We ran HSE06 on r²SCAN+rVV10 geometries on monoclinic Hf0.5Zr0.5O2, space group P21/c, with Ti substituted on 12.5% of the cation sublattice (clamped to the polar phase's (111) plane at -2% biaxial strain, in its own lowest orientation, one quasi-random Hf14Zr14Ti4O64 cell) (remark: not checked against measurements; the monoclinic phase is strongly distorted) and found that its ΔE relative to the polar Pca2_1 film is -41.8 meV per formula unit.

We ran optB88-vdW//rev-vdW-DF2 on the dissociation of adsorbed Al(C2H5)3F into adsorbed Al(C2H5)3 and F on the Al/Ru-terminated RuAl(110) surface (remark: the same calculation in rev-vdW-DF2 missed its lab check; a bond is so stretched that an adsorbate may be little more than its pieces) and found that its forward activation barrier from the adsorbed reactant is 0.25 eV.